First-principles data

NbPd₅Zn in P4/mmm by r²SCAN → worst-axis resistivity scaling figure of merit ρ_0 × λ 40.3 ×10⁻¹⁶ Ω m²
La₂Ir₃CuSn₄ in P-4m2 by r²SCAN → worst-axis resistivity scaling figure of merit ρ_0 × λ 55.6 ×10⁻¹⁶ Ω m²
PdPt₄Zn₅ in P4/mmm by r²SCAN → worst-axis resistivity scaling figure of merit ρ_0 × λ 12.9 ×10⁻¹⁶ Ω m²
Rh₅Sn₂Ge in Pbam by r²SCAN → worst-axis resistivity scaling figure of merit ρ_0 × λ 24.9 ×10⁻¹⁶ Ω m²
Zr₂TiNiPd₃As₄ in Pm by r²SCAN → worst-axis resistivity scaling figure of merit ρ_0 × λ 180 ×10⁻¹⁶ Ω m²
Y₃Mg₂Ag₃ in Immm by r²SCAN → worst-axis resistivity scaling figure of merit ρ_0 × λ 21.1 ×10⁻¹⁶ Ω m²
PdPt₆Ag in Amm2 by r²SCAN → worst-axis resistivity scaling figure of merit ρ_0 × λ 7.95 ×10⁻¹⁶ Ω m²
Cu₂HfAl in P6₃/mmc by r²SCAN → worst-axis resistivity scaling figure of merit ρ_0 × λ 20.1 ×10⁻¹⁶ Ω m²
YbUTe₄ in Imm2 by r²SCAN+rVV10 → worst-axis resistivity scaling figure of merit ρ_0 × λ 313 ×10⁻¹⁶ Ω m²
Sc₃Ru₂Cu in P4/mmm by r²SCAN → worst-axis resistivity scaling figure of merit ρ_0 × λ 12.6 ×10⁻¹⁶ Ω m²
Sr2CuH6 in I4/mmm by r²SCAN → worst-axis resistivity scaling figure of merit ρ_0 × λ 71.1 ×10⁻¹⁶ Ω m²
Sc₂NiB₆ in Pbam by r²SCAN → worst-axis resistivity scaling figure of merit ρ_0 × λ 35.1 ×10⁻¹⁶ Ω m²
Ca4Al5Si6 in Cmc21 by r²SCAN → worst-axis resistivity scaling figure of merit ρ_0 × λ 96.5 ×10⁻¹⁶ Ω m²
MnNiIr₂ in I4/mmm by r²SCAN → worst-axis resistivity scaling figure of merit ρ_0 × λ 13.6 ×10⁻¹⁶ Ω m²
Y₄Ga₂O in I4/mmm by r²SCAN → worst-axis resistivity scaling figure of merit ρ_0 × λ 75.4 ×10⁻¹⁶ Ω m²
YNiAl5 in P4/mmm by r²SCAN → worst-axis resistivity scaling figure of merit ρ_0 × λ 29.7 ×10⁻¹⁶ Ω m²
SrAg2In6 in P4/mmm by r²SCAN → worst-axis resistivity scaling figure of merit ρ_0 × λ 32.7 ×10⁻¹⁶ Ω m²
Hf₃Pd₂CuAl₃ in P-62m by r²SCAN → worst-axis resistivity scaling figure of merit ρ_0 × λ 41.2 ×10⁻¹⁶ Ω m²
Mg₂Al₅ in C2/c by r²SCAN → worst-axis resistivity scaling figure of merit ρ_0 × λ 9.89 ×10⁻¹⁶ Ω m²
Zr₃GeN₂ in P6₃/mmc by r²SCAN → worst-axis resistivity scaling figure of merit ρ_0 × λ 19.7 ×10⁻¹⁶ Ω m²
Sr₂Zn₃Ge in Fmmm by r²SCAN → worst-axis resistivity scaling figure of merit ρ_0 × λ 72.2 ×10⁻¹⁶ Ω m²
Hf₃ZnAl₃ in C2/m by r²SCAN → worst-axis resistivity scaling figure of merit ρ_0 × λ 32.1 ×10⁻¹⁶ Ω m²
ScNi₃Al₉ in R32 by r²SCAN → worst-axis resistivity scaling figure of merit ρ_0 × λ 37.5 ×10⁻¹⁶ Ω m²
Sc6SnP2Se3 in C2/m by r²SCAN → worst-axis resistivity scaling figure of merit ρ_0 × λ 33.5 ×10⁻¹⁶ Ω m²
Sc₂MgPd₉ in P4/mmm by r²SCAN → worst-axis resistivity scaling figure of merit ρ_0 × λ 14.5 ×10⁻¹⁶ Ω m²
CaMn₄Al₈ in I4/mmm by r²SCAN → worst-axis resistivity scaling figure of merit ρ_0 × λ 40.2 ×10⁻¹⁶ Ω m²
vanadium disulfide in R-3m by r²SCAN+rVV10 → worst-axis resistivity scaling figure of merit ρ_0 × λ 651 ×10⁻¹⁶ Ω m², transport spin polarization -40 %
LaZrS₃ in Cmcm by r²SCAN → worst-axis resistivity scaling figure of merit ρ_0 × λ 198 ×10⁻¹⁶ Ω m²
Th₃Al₂C₂ in I4/mmm by r²SCAN → worst-axis resistivity scaling figure of merit ρ_0 × λ 46.7 ×10⁻¹⁶ Ω m²
La₄RuSn₂ in C2/m by r²SCAN → worst-axis resistivity scaling figure of merit ρ_0 × λ 37.2 ×10⁻¹⁶ Ω m²
YMg₂Al₆ in P6/mmm by r²SCAN → worst-axis resistivity scaling figure of merit ρ_0 × λ 14.0 ×10⁻¹⁶ Ω m²
CsCuAm₂Se₄ in Cmcm by r²SCAN+rVV10 → worst-axis resistivity scaling figure of merit ρ_0 × λ 99.7 ×10⁻¹⁶ Ω m², transport spin polarization 100 %